Compound & System & Method & Remark & Core-level Zn 2p binding-energy shift (relative to its element's mean in the defect-free film) [eV] \\
\hline
amorphous InGaZnO4 (cooled at 270 K/ps) & Zn atom (neighbours O at 1.91, 1.93 and 2.09 Å; H at 1.72 Å; nearest metal In at 3.16 Å; 1.72 Å from the defect) at an O vacancy holding one H (charge +1; as H on metal; the missing O was bonded to 2 In and 1 Zn; nearest metals Zn at 1.9 Å, In at 2.1 Å, In at 2.3 Å, Ga at 3.2 Å and Ga at 3.3 Å) & r2SCAN ΔSCF & not checked against measurements; a learned potential made the glass; without the cell's charged background, about 0.2 eV higher per unit of positive charge & -0.11 \\